Computed values

Formula & Space group & System & Theory & Workfunction [eV] \\
\hline
Cu$_2$Sr$_2$O$_5$ & Pbam, no. 55 & (010) facet, outermost layer a half-occupied layer of O, subsurface O and Cu & r²SCAN & 5.9 \\